First-principles data

Formula	Space group	Functional	Remark	Result
Li2NbBiO6	R-3	PBEsol	-	B_0 128 GPa
Ru3NiSi8	#221	PBEsol	doubtful	density of states within about 0.4 eV of the Fermi energy 0.490 states/eV per atom